According to HSE, tetragonal SrCaF$_{5}$ (No. 123) has a calculated least direct gap of 1.02 eV.
According to r²SCAN, rhombohedral Sc$_{4}$Ir$_{2}$Pd (No. 166) has a volume of 18.9 Å³/atom.
At the r²SCAN level, orthorhombic La$_{2}$Au$_{3}$In (No. 69) shows a permittivity at 633 nm (ε1) of -6.0 and a permittivity at 633 nm (ε2) of 13.
According to r²SCAN, monoclinic Ca$_{4}$Ag$_{5}$Si$_{3}$ (No. 8) has a resistivity times mean free path along worst axis of 104 ×10⁻¹⁶ Ω m².
At the r²SCAN level, Fe2Ni4Al27 (P1) shows a nearest neighbours (Fe–Al) of 2.35 Å and a nearest neighbours (Ni–Al) of 2.39 Å.
According to r2SCAN+rVV10 shifted to the HSE06 gap, monoclinic C$_{6}$H$_{10}$Cu$_{2}$N$_{20}$ (No. 14) has a refractive index at long wavelengths of 1.87, an electronic permittivity of 3.48, a refractive index at 589 nm of 1.96, a birefringence at long wavelengths of 0.432, a birefringence at 589 nm of 0.506 and an onset of direct absorption at 1 per μm of 2.66 eV.
At the r²SCAN level, NaSr2AcO4 (P2/m) shows a distance to the next valence band of 0.21 eV.
According to r²SCAN, tetragonal FePd$_{6}$Au (No. 123) has a mean interband ε2 from 800 to 2500 nm of 45.